PBE+D3(BJ) run on VNbSe₄ [P2/m, monoclinic] finished: density of states within about 0.2 eV of the Fermi level = 0.544 states/eV per atom, spin polarisation near the Fermi level = 10.53 %, largest spin moment on one atom = 0.913 μB
GGA-PBEsol run on RhCo(112̄0) slab [P6̄m2, hexagonal], 6.5 Å slab finished: density of states within about 0.2 eV of the Fermi level = 1.483 states/eV per atom, spin polarisation near the Fermi level = -32.18 %, largest spin moment on one atom = 1.988 μB
GGA-PBEsol run on Ta₂NbC₃(0 0 1) slab [I4/mmm, tetragonal], 20.0 Å slab finished: density of states within about 0.2 eV of the Fermi level = 0.296 states/eV per atom
GGA-PBE run on Mg₄PdZn(1 0 0) slab [C2/m, monoclinic], 10.1 Å slab finished: density of states within about 0.2 eV of the Fermi level = 0.346 states/eV per atom
GGA-PBE run on rock-salt ZrC(0 0 1) slab [Fm3̄m, cubic], 9.4 Å slab finished: density of states within about 0.2 eV of the Fermi level = 0.154 states/eV per atom
GGA-PBE run on IrCo [R3̄m, rhombohedral] (remark: not the ground state) finished: density of states within about 0.2 eV of the Fermi level = 1.438 states/eV per atom, mean Fermi velocity = 3.810 10⁵ m/s, spin polarisation near the Fermi level = -12.84 %, largest spin moment on one atom = 1.493 μB
GGA-PBE run on SrAg₄As₂(101̄1) slab [R3̄m, rhombohedral], 11.8 Å slab finished: density of states within about 0.2 eV of the Fermi level = 0.298 states/eV per atom
GGA-PBEsol run on RhSn [P213] (remark: doubtful) finished: density of states within about 0.2 eV of the Fermi level = 0.226 states/eV per atom